With LDA, we obtain for neutral antisite Si on the C sublattice (next to 3 Mo and 3 Ti) in MoTi2C2Si [No. 186] (48-atom cell) a density of states N(E) averaged over approximately EF ± 0.4 eV of 0.342 states/eV per atom.

With r²SCAN+SOC, we obtain for AlZn2Au2 [No. 13] a density of states N(E) averaged over approximately EF ± 0.4 eV of 0.273 states/eV per atom.

Calculations on the neutral Ca vacancy in Cu4CaSi3 [No. 123] (32-atom cell) with HSE06 yield a density of states N(E) averaged over approximately EF ± 0.4 eV of 0.326 states/eV per atom.

Calculations on Ni3Pd3GeSi2 [No. 189] with r²SCAN yield a density of states N(E) averaged over approximately EF ± 0.4 eV of 0.286 states/eV per atom.

With GGA-PBEsol, we obtain for the neutral In vacancy in In2ZnIr [No. 194] (32-atom cell) a density of states N(E) averaged over approximately EF ± 0.4 eV of 0.314 states/eV per atom.

Calculations on Y3GeTe2 [No. 164] with HSE06 yield a density of states N(E) averaged over approximately EF ± 0.4 eV of 0.282 states/eV per atom.

With N12, we obtain for Ru substituting for Cu (site 2 of 2) in Cu3AsSe4 [I-42m] (1 in 12) a density of states N(E) averaged over approximately EF ± 0.4 eV of 0.398 states/eV per atom.

With HSEsol, we obtain for ordered Zr0.5Ti0.5Se1.25Te0.75 [No. 1] a density of states N(E) averaged over approximately EF ± 0.4 eV of 0.208 states/eV per atom.